DFT results

We ran r2SCAN+rVV10 on the reaction HCl(g) → HCl(surface, split or whole) on hydroxylated monoclinic HfO$_{2}$(001) with 7.6 μ-OH per nm², after adsorbing 3.8 HCl/nm² (lateral cell area of 1.05 nm²) (remark: not checked against measurements) and found that its average reaction energy from zero to this coverage is -1.60 eV and its average reaction energy from 1.9 per nm² to this coverage is -1.45 eV. When the reaction F(g) → F(surface) on initially unpassivated, dimerized silicon (100) in the buckled p(2×2) structure, after adsorbing 1.7 fluorine atoms per nm² (lateral cell area of 1.18 nm²) is calculated with rev-vdW-DF2//r2SCAN+rVV10 (remark: r2SCAN+rVV10 missed its lab check on metals), the average reaction energy from zero to this coverage is -5.76 eV.